- Si(100)-(2×1), with one F on each dimer atom, etch step (*Si)CF3 + HF(g) → *SiF + CHF3(g) (HF breaking the last C-Si back bond; once the site has reacted with 2 F2; C in place of the reacting Si atom), 1.18 nm² cell: HSE06-D3(BJ)//r²SCAN+rVV10 with a ωB97M-V cluster correction (remark: r2SCAN+rVV10 missed its lab check on barriers; may include the relief of strain in an etched pit) reverse barrier (from the adsorbed products) 3.57 eV
- Si3≡Si• dangling bond near the HfSiO4/Si(001) interface, 0.6 Å into the Si from interface 1, the upper (001) face of Si against HfSiO4, total charge 0, reaction: Si• + H2 → Si-H + H: DFT-r2SCAN (remark: one path at one site in one model; the released atom ends up bonded, not free; the products have a lower arrangement; the same calculation in HSE06 missed its lab check) reverse barrier 0.05 eV, reaction energy (final less initial state) 0.99 eV